Computed values

| formula | symmetry | case | expt. | functional | remark | result |
|---|---|---|---|---|---|---|
| AgAuSe4 | P21/m | - | - | r²SCAN | - | magnetic moment per atom 0.00 μB/atom |
| Zn2Fe | Cmcm, no. 63 | (001) surface plane | - | r²SCAN | - | work function Φ 4.62 eV |
| AlB2-type TiB2 | P6/mmm, no. 191 | - | - | r²SCAN | - | equilibrium crystal shape (ECS) elongation 1; Wulff shape flatness 1.06; average surface energy of the equilibrium crystal shape 3.36 J/m²; formation energy of a 5 nm nanoparticle -0.883 eV/atom; Wulff crystal sphericity 0.92 |
| AlTiZr | P63/mmc, no. 194 | (11-20) surface plane | - | r2SCAN+rVV10 | - | work function Φ 4.39 eV |
| TiHf3O8 | I-42m, no. 121 | (001) surface plane | - | r²SCAN | - | non-dissociative H2 adsorption energy with the r2SCAN functional -0.09 eV |
| AgBaSF | P4/nmm, no. 129 | - | - | HSEsol | - | magnetic moment per atom 0.00 μB/atom |
| GaTmS3 | P21/m, no. 11 | - | - | HSE06+D3 | 4f moments left out | magnetic moment per atom 0.00 μB/atom |
| MnCs2S2 | Ibam, no. 72 | - | - | r²SCAN | - | theoretical density 3.88 g/cc; formation energy ΔEcp relative to the most competing phases -41 meV per atom; cohesion energy 3.44 eV/atom |
| Ag16PdSn7Te16Se8 | Pm | - | - | r2SCAN+rVV10 | - | atomic volume 30.3 Å3/atom |
| TlLi3Cl6 | C2/m, no. 12 | - | - | r²SCAN | - | atomic volume 21.7 Å3/atom |
| GdScO3 | Pnma | - | density 6.638 g/cm³ (perovskite, from unit-cell volume) | r²SCAN | - | theoretical density 6.64 g/cc; formation energy ΔEcp relative to the most competing phases -6 meV per atom; cohesion energy 7.11 eV/atom |
| SrLa2Ta2N6 | I4/mmm | (001) surface | - | r²SCAN | - | surface energy 0.99 J/m² |